[HSE] BaMgSe2 in Cmcm, on the lattice of BaMgS2: theoretical direct band gap = 2.717 eV
[r²SCAN] trigonal Zr2ScN3 in P-3m1: DOS within ~0.2 eV of EF = 0.258 states/eV per atom, direction-averaged Drude plasma frequency = 6.661 eV, ab-plane unscreened plasma frequency = 7.194 eV, intraband plasma energy for polarisation parallel to the c axis = 5.440 eV, direction-averaged ρλ = 9.758 10⁻¹⁶ Ω m², product of resistivity and electron mean free path in the ab plane = 8.425 10⁻¹⁶ Ω m²